{"formula": "hexagonal Rb3As", "case": "(0001) surface plane, d_slab = 21.8 Å", "xc": "WC", "remark": "doubtful: it includes the strain energy of another functional's geometry", "E_surf [J m-2]": 0.29}
{"formula": "CoPd3Ni2 intermetallic", "sg": "#12", "case": "(100) surface plane, d_slab = 12.8 Å", "xc": "LDA", "WF [eV]": 5.40}
{"formula": "ThCr2Si2-type BaPd2As2", "case": "(100) surface plane, d_slab = 4.4 Å", "xc": "PBE", "electronic density of states near the Fermi level (within about 0.2 eV) [states/eV per atom]": 0.504}
{"formula": "CuFeCl4 (copper iron chloride)", "sg": "#12", "xc": "rev-vdW-DF2", "ΔHf [eV/atom]": -0.78}
{"formula": "Ta2WRu", "sg": "P4/mmm", "xc": "PBE", "electronic density of states near the Fermi level (within about 0.2 eV) [states/eV per atom]": 0.423, "Fermi velocity averaged over the Fermi surface [10⁵ m/s]": 3.888}
{"formula": "YSc2InN4 (yttrium scandium indium nitride)", "sg": "#119", "case": "neutral Y-site vacancy (VY), 32 atoms/cell", "xc": "PBEsol", "remark": "doubtful: the moment doesn't fit the electron count, so bands are partly filled on this k-mesh", "M_tot per cell [Bohr magnetons]": 1.148, "largest local spin magnetic moment μ_spin [Bohr magnetons]": 0.124}
{"formula": "TiNbCN", "sg": "#160", "case": "(11-20) surface plane, d_slab = 6.1 Å", "xc": "PBE", "remark": "doubtful: it includes the strain energy of another functional's geometry", "E_surf [J m-2]": 2.96}
{"formula": "NaBiSe2 (sodium bismuth selenide)", "sg": "#227", "case": "(001) surface plane, d_slab = 15.1 Å", "xc": "LDA", "EA [eV]": 3.78}
{"formula": "ZrSiC2", "sg": "#160", "case": "(11-20) surface plane, d_slab = 8.2 Å", "xc": "PBEsol", "mean NN distance [Å]": 1.936, "height difference between the highest and lowest nuclei in the film [Å]": 6.971, "shortest nearest-neighbor distance [Å]": 1.817}
{"formula": "Pb2ZrTiO6", "sg": "I4mm", "xc": "PBE", "remark": "doubtful", "average volume per atom [Å3/atom]": 14.1}
{"formula": "SnPtS4 (tin platinum sulfide)", "sg": "#74", "case": "(110) surface plane, d_slab = 7.6 Å", "xc": "PBEsol", "mean NN distance [Å]": 2.361, "height difference between the highest and lowest nuclei in the film [Å]": 5.800, "shortest nearest-neighbor distance [Å]": 2.280}
{"formula": "ferroelectric orthorhombic HfO2", "case": "(100) surface plane, d_slab = 10.4 Å", "xc": "HSEsol", "remark": "doubtful: the cells may differ in a second way, such as a distortion that only some of them made, so their differences needn't come from the stated change", "computed electronic band gap [eV]": 5.62, "lab value": "bulk HfO2 (phase not stated): band gap = 6.0 eV"}
{"formula": "SnSi4C3Ge2", "sg": "#119", "case": "(100) surface plane, d_slab = 6.9 Å", "xc": "PBEsol", "E_surf [J m-2]": 1.25}
{"formula": "rock-salt TaC", "sg": "#225", "case": "(001) surface plane, d_slab = 11.2 Å", "xc": "PET-MAD-S 1.6 (machine-learned potential)", "E_surf [J m-2]": 1.49, "lab value": "TaC (phase not stated): mean surface energy = 1.29 J/m² (1373 K)"}
{"formula": "AuInSn", "sg": "I4mm", "case": "(110) surface, 11.6 Å film", "xc": "PBE", "E_surf [J m-2]": 0.28}
{"formula": "LiYHfZr", "sg": "P3m1", "case": "neutral Li interstitial, 36-atom cell, from the pure elements", "xc": "MACE-MPA-0 (machine-learned potential)", "remark": "doubtful: the cells may differ in a second way, such as a distortion that only some of them made, so their differences needn't come from the stated change", "defect formation energy [eV]": -0.22}
{"formula": "AlH3 (aluminum hydride)", "sg": "#58", "case": "neutral H-site vacancy (VH) (site 2 of 4), 48 atoms/cell", "xc": "PBEsol", "M_tot per cell [Bohr magnetons]": 1, "largest local spin magnetic moment μ_spin [Bohr magnetons]": 0.085}
{"formula": "GaAl2As3", "sg": "Immm", "case": "(001) surface, 11.2 Å film", "xc": "PBEsol", "computed electronic band gap [eV]": 0.00}
{"formula": "RuB2-type OsB2", "case": "(100) surface plane, d_slab = 7.2 Å", "xc": "PET-OMAD-S (machine-learned potential)", "E_surf [J m-2]": 2.72}
{"formula": "V2CSi", "sg": "#166", "case": "N-on-C substitution (N_C), N doping level: 14.3%", "xc": "PBEsol", "electronic density of states near the Fermi level (within about 0.4 eV) [states/eV per atom]": 0.895}
{"formula": "IrCu2Al3 intermetallic", "sg": "#65", "case": "(010) surface plane, d_slab = 18.8 Å", "xc": "r2SCAN", "remark": "doubtful: it includes the strain energy of another functional's geometry", "E_surf [J m-2]": 1.36}
{"formula": "pyrite-type PtBi2", "sg": "#205", "case": "Ag-on-Pt substitution (AgPt), Ag doping level: 25%", "xc": "r2SCAN+SOC", "electronic density of states near the Fermi level (within about 0.4 eV) [states/eV per atom]": 0.406}
{"formula": "TiGe2O6", "sg": "#5", "case": "(001) surface plane, d_slab = 11.7 Å", "xc": "PBE", "VBM depth below vacuum [eV]": 8.39}
{"formula": "WO2 (tungsten oxide)", "sg": "#160", "case": "ultrathin sheet, 2 ML", "xc": "PBE+D3(BJ)", "EA [eV]": 4.99}